compound & symmetry & functional & V/N [Å³/atom] \\
\hline
ordered Mg0.5Zn0.5Sc2Se4 & F-43m & DFT (r2SCAN) & 24.4 \\
Rb5AuO2Se & P4/mmm & DFT (r2SCAN) & 32.5 \\